First-principles data

Pd3As in I-4, No. 82 | r²SCAN, with independent particles | film's extinction coefficient k at 365 nm: 2.48 | film's refractive index n at 365 nm: 2.12
Ba2BiSb2 in Immm, No. 71 | r²SCAN+rVV10, with independent particles | film's extinction coefficient k at 365 nm: 2.38 | film's refractive index n at 365 nm: 2.36
InHf4N3 in P6_3/mmc, No. 194 | r²SCAN, with independent particles | film's extinction coefficient k at 365 nm: 2.32 | film's refractive index n at 365 nm: 1.63
bcc calcium | r²SCAN, with independent particles | film's extinction coefficient k at 365 nm: 0.88 | film's refractive index n at 365 nm: 0.67
HgGaSbTe in R3m | r²SCAN+rVV10, with independent particles | film's extinction coefficient k at 365 nm: 2.15 | film's refractive index n at 365 nm: 3.58
ScV2O4 in I4_1/amd, No. 141 | r²SCAN+U with the gap of HSE06, with independent particles | film's extinction coefficient k at 365 nm: 0.32 | film's refractive index n at 365 nm: 2.36
CuCrTeO6 in P4_2nm, No. 102 | r²SCAN+U, with independent particles | film's extinction coefficient k at 365 nm: 0.57 | film's refractive index n at 365 nm: 2.29
Er5Ir2O12 in C2/m | r²SCAN, with independent particles | film's extinction coefficient k at 365 nm: 0.33 | film's refractive index n at 365 nm: 2.14
FeCo5Al4 in R-3m, No. 166 | r²SCAN, with independent particles | film's extinction coefficient k at 365 nm: 2.04 | film's refractive index n at 365 nm: 2.09
alpha-iron | r²SCAN+rVV10, with independent particles | film's extinction coefficient k at 365 nm: 2.78 | film's refractive index n at 365 nm: 3.15
Mn2Pt5Ga in Cmmm, No. 65 | r²SCAN, with independent particles | film's extinction coefficient k at 365 nm: 2.93 | film's refractive index n at 365 nm: 2.27
Cs2Cr3Te6 in C2/m, No. 12 | r²SCAN, with independent particles | film's extinction coefficient k at 365 nm: 1.31 | film's refractive index n at 365 nm: 2.61
Y5SnSe4 in I4/m | r²SCAN, with independent particles | film's extinction coefficient k at 365 nm: 1.43 | film's refractive index n at 365 nm: 2.08
YSc2Rh in Pnma, No. 62 | r²SCAN, with independent particles | film's extinction coefficient k at 365 nm: 2.52 | film's refractive index n at 365 nm: 2.43
V3H4 in Fd-3m, No. 227 | r²SCAN, with independent particles | film's extinction coefficient k at 365 nm: 3.00 | film's refractive index n at 365 nm: 1.90
SrAgGe2 in Pnma | r²SCAN, with independent particles | film's extinction coefficient k at 365 nm: 2.62 | film's refractive index n at 365 nm: 2.69